DFT results

According to HISS, In3Al2P3Sb2 [R3m] (on the lattice of In3Al2As3Sb2) has a calculated E_gap of 0.35 eV.